Simulation summary

r²SCAN+rVV10 run on amorphous-phase Si2N2O, reaction Si-O + HCl → Si-Cl + H-O of one molecule with one Si-O bond, representative scissile bond of 1.64 Å, attacked Si center bearing 1 O and 3 N, departing O 2-fold coordinated by Si with a bond angle of 126° (remark: a learned potential made the glass; rough, as the saddle's unstable mode wasn't resolved) finished: zero-point correction to the transition-state energy (relative to the free gas and the empty glass) = 0.13 eV
r²SCAN+rVV10 run on amorphous-phase Si3N4, reaction Si-N + H2S → Si-SH + H-N of one molecule with one Si-N bond, attack at the Si of one SiN4 unit, 1.74 Å bond taken as typical, leaving N shared by 3 Si at 109° and 130° to this bond (remark: a learned potential made the glass; other bonds change too; the attacked bond doesn't fully break) finished: zero-point correction to the transition-state energy (relative to the free gas and the empty glass) = 0.05 eV, zero-point correction to the reaction energy (from the free gas and the empty glass) = 0.20 eV
r²SCAN+rVV10 run on OH-containing amorphous SiO2 (OH/Si molar ratio 1/6, cell composition Si36O75H6), reaction Si-OH + NH3 → Si-NH2 + H2O of one molecule with one Si-OH bond, attack at Si 4-fold coordinated by O, leaving O linked to 1 H and 1 Si with a 114° bond angle, one 1.62 Å bond chosen for low product energy (remark: the glass is a bond-switching model; the highest of 2 saddles) finished: zero-point correction to the transition-state energy (relative to the free gas and the empty glass) = 0.03 eV
r²SCAN+rVV10 run on amorphous SiC:H dielectric whose H atomic fraction is 42% (represented by Si40C44H60), reaction Si-CH3 + HCl → Si-Cl + CH4 of one molecule with one Si-CH3 bond, at one 1.89 Å bond picked for a low product, with the attacked Si bonded to 4 C, and the leaving C to 3 H and 1 Si at angles of 104°, 109° and 122° to the bond (remark: the glass is a bond-switching model; the highest of 2 saddles) finished: zero-point correction to the transition-state energy (relative to the free gas and the empty glass) = -0.01 eV
r²SCAN+rVV10 run on amorphous-phase Ta2O5, reaction Ta-O + H2 → Ta-H + H-O of one molecule with one Ta-O bond, one 1.98 Å bond screened for low saddle-point and product energies, nearest neighbours 5 O for the attacked Ta and 2 Ta for the leaving O, whose bond angle is 105° (remark: a learned potential made the glass; other bonds change too; reducing the cations instead may be far more favourable; the attacked bond doesn't fully break) finished: zero-point correction to the transition-state energy (relative to the free gas and the empty glass) = 0.09 eV, zero-point correction to the reaction energy (from the free gas and the empty glass) = 0.24 eV
r²SCAN+rVV10 run on a-SiOCN (11 at.% H, Si40O40N18C10H14 supercell), reaction Si-N + HCl → Si-Cl + H-N of one molecule with one Si-N bond, one representative 1.72 Å bond, attacked Si coordinated by 2 O and 2 N, leaving N by 3 Si at 122° and 127° to that bond (remark: the glass is a bond-switching model; the attacked bond doesn't fully break) finished: zero-point correction to the transition-state energy (relative to the free gas and the empty glass) = 0.01 eV, zero-point correction to the reaction energy (from the free gas and the empty glass) = 0.16 eV
r²SCAN+rVV10 run on borophosphosilicate glass with three B and two P to 14 Si (modelled as Si28B6P4O75), reaction B-O + HF → B-F + H-O of one molecule with one B-O bond, at one 1.36 Å bond picked for a low transition state, with the attacked B bonded to 3 O, and the leaving O to 1 B and 1 Si at an angle of 139° to the bond (remark: the glass is a bond-switching model; the attacked bond doesn't fully break) finished: zero-point correction to the transition-state energy (relative to the free gas and the empty glass) = -0.02 eV, zero-point correction to the reaction energy (from the free gas and the empty glass) = 0.09 eV
r²SCAN+rVV10 run on amorphous SiO2 with 4.1 OH per nm², etch step (*O)SiCl3 + HCl(g) + H2O(g) → *OH + H2O(g) + SiCl4(g) (HCl breaking the last Si-O back bond, with H2O as the proton's relay; once the site has reacted with 2 HCl), at the Si that starts bonded to O at 1.61, Cl at 2.01, Cl at 2.03 and Cl at 2.04 Å, whose 1.61 Å bond breaks, 1.45 nm² cell (remark: one patch of a glass that a learned potential made; one site of one small amorphous model; the surface is metastable, as it has a lower form) finished: zero-point correction to the transition-state energy (relative to the separated reactants) = 0.24 eV, zero-point correction to the reaction energy (from the separated reactants to the separated products) = 0.11 eV
r²SCAN+rVV10 run on amorphous Hf2Si2O5N2, reaction Hf-N + H2O → Hf-OH + H-N of one molecule with one Hf-N bond, at one 2.12 Å bond picked as typical, with the attacked Hf bonded to 3 O and 2 N, and the leaving N to 1 Si and 2 Hf at angles of 99° and 135° to the bond (remark: a learned potential made the glass; the attacked bond doesn't fully break) finished: zero-point correction to the transition-state energy (relative to the free gas and the empty glass) = 0.00 eV
r²SCAN+rVV10 run on Ru(0001), with a quarter layer of O in hcp hollows (2×2), reaction MoO2Cl2 → MoO2Cl* + Cl* (dissociative adsorption), 1.01 nm² cell finished: zero-point correction to the transition-state energy (relative to the separated reactants) = -0.02 eV, zero-point correction to the reaction energy (from the separated reactants to the product) = 0.00 eV
r²SCAN+rVV10 run on hydrogenated amorphous silicon carbonitride (SiCN:H) with 39% H (modelled as Si36N22C28H54), reaction Si-N + HBr → Si-Br + H-N of one molecule with one Si-N bond, at one 1.77 Å bond picked as typical, with the attacked Si bonded to 1 N and 3 C, and the leaving N to 3 Si at angles of 113° and 119° to the bond (remark: the glass is a bond-switching model; the highest of 2 saddles; rough, as the saddle's unstable mode wasn't resolved) finished: zero-point correction to the transition-state energy (relative to the free gas and the empty glass) = 0.13 eV
r²SCAN+rVV10 run on amorphous InGaZnO4 with 6.9 OH/nm², reaction O-GaEt2* + H2O → O-GaEt(OH)* + C2H6 (co-reactant's ligand exchange; following O-H* + GaEt3 → O-GaEt2* + C2H6; the grafted Ga is bonded to two O of the surface), surface supercell of 1.16 nm² (remark: one patch of a glass that a learned potential made) finished: zero-point correction to the transition-state energy (relative to the separated reactants) = 0.01 eV, zero-point correction to the reaction energy (from the separated reactants to the separated products) = 0.08 eV
r²SCAN+rVV10 run on clean Si(001)-2×1, reaction AsH3(g) → AsH2* + H* (dissociative adsorption) at the two atoms of one dimer (bare Ge and bare Ge), 2.36 nm² cell finished: zero-point correction to the transition-state energy (relative to the separated reactants) = -0.03 eV, zero-point correction to the reaction energy (from the separated reactants to the product) = 0.05 eV
r²SCAN+rVV10 run on amorphous-phase HfSiO4, reaction Hf-O + H2O → Hf-OH + H-O of one molecule with one Hf-O bond, for cleavage of one 2.1 Å bond selected for a low transition-state energy, where the attacked Hf has 5 O neighbors and the departing O has 3 Hf neighbors, with angles of 97° and 108° to the bond at that O (remark: a learned potential made the glass; the attacked bond doesn't fully break) finished: zero-point correction to the transition-state energy (relative to the free gas and the empty glass) = -0.02 eV, zero-point correction to the reaction energy (from the free gas and the empty glass) = 0.08 eV
r²SCAN+rVV10 run on hydroxylated monoclinic ZrO2(-111) with 4.5 bridging OH nm⁻², reaction O-H* + Ru(dmpd)2 → O-Ru(dmpd)* + Hdmpd (Ru(dmpd)2 = bis(2,4-dimethylpentadienyl)ruthenium), supercell area of 1.33 nm² finished: zero-point correction to the transition-state energy (relative to the separated reactants) = 0.03 eV
r²SCAN+rVV10 run on Si(100)-(2×1), with one Cl on each dimer atom, etch step (*Ge)2(*GeCl)SiCl + Cl(g) → (*Ge)2SiCl2 + *GeCl• (Cl• breaking the Si-Ge dimer bond, from the Si side; Ge in place of three of the site's Si neighbours), 1.18 nm² cell (remark: its electronic state is in doubt; other bonds change too; the etchant has already bound at the start; the saddle may be that of another motion; without the halogen atom's spin-orbit coupling) finished: zero-point correction to the transition-state energy (relative to the separated reactants) = 0.01 eV